CuErS2 [Pnma, #62], H_i, growth conditions most conducive to defect formation by r²SCAN with HSE06 band edges => defect formation energy of the +1 charge state for E_F at the valence band edge 0.39 eV, defect formation energy of the 0 charge state for E_F at the valence band edge 2.45 eV, defect formation energy of the -1 charge state for E_F at the valence band edge 3.63 eV, defect formation energy of the -2 charge state for E_F at the valence band edge 6.78 eV
α-quartz GeO2 [P3121], Ga on Ge's site, in the growth that favours it most by r²SCAN with HSE06 band edges => defect formation energy of the +3 charge state for E_F at the valence band edge -1.24 eV, defect formation energy of the +2 charge state for E_F at the valence band edge 0.60 eV, defect formation energy of the 0 charge state for E_F at the valence band edge 2.14 eV, defect formation energy of the -1 charge state for E_F at the valence band edge 4.38 eV